A C atom (bonded to 3 H and Ga; one of 3 alike) of intact adsorbed GaMe3 on clean GaN(10-10) slab (1.01 nm⁻² coverage) was studied in PBEsol ΔSCF on r2SCAN+rVV10 geometries (remark: its lab check passed, but had no case like this; at best metastable, as a reacted form is lower), where its binding energy E_b of the carbon 1s level with respect to the vacuum level of the surface without adsorbates (calibrated to one measured line) equals 288.06 eV.

Within G0W0@ωB97X-D3(BJ)//ωB97X-D3(BJ), gaseous GeMeBr3 (name: tribromo(methyl)germane) is found to have a BE of occupied level 1 (levels counted from the highest, degeneracies grouped) of 10.8 eV, a BE of occupied level 2 (levels counted from the highest, degeneracies grouped) of 10.9 eV, a BE of occupied level 3 (levels counted from the highest, degeneracies grouped) of 11.4 eV, a BE of occupied level 4 (levels counted from the highest, degeneracies grouped) of 13.0 eV, a BE of occupied level 5 (levels counted from the highest, degeneracies grouped) of 15.4 eV and a BE of occupied level 6 (levels counted from the highest, degeneracies grouped) of 17.5 eV.

Within HSE06, the complex formed by oxygen-site carbon and oxygen-site fluorine in hafnium zirconate (#7) (polar orthorhombic phase, Hf and Zr in alternate (001) planes, charge 0, spin 1/2, on the O site with 1 Hf and 2 Zr at a mean 2.11 Å and the O site with 2 Hf and 2 Zr at a mean 2.19 Å, about C1 symmetry, nucleus: O with 2 Hf at 2.12 to 2.23 Å and 2 Zr at 2.15 to 2.27 Å, 2.55 Å from the atom with the most spin) (remark: this charge is never the stable one) is found to have a l = 1 component of the spin population in the atom's PAW sphere of 0.039 electrons.

Within HSE06 on r2SCAN geometries, a Zn atom (bonded to 5 O; 3.71 Å from the defect) at an O vacancy with one H 3.2 Å away (charge -1; as H on metal; the missing O was bonded to 1 In, 1 Ga and 1 Zn; the metals nearest to the vacant site are In at 1.7 Å, In at 2.0 Å, In at 2.3 Å, Zn at 2.3 Å and Zn at 3.7 Å) in amorphous In-Ga-Zn oxide (In:Ga:Zn = 5:1:6) (remark: such values missed their lab check; a learned potential made the glass; the structure isn't a minimum in HSE06; metals trap two of the electrons, and in HSE06 such forms are almost never as stable as charge +1) is found to have an electric quadrupole interaction constant C_Q(⁶⁷Zn) of -13.8 MHz.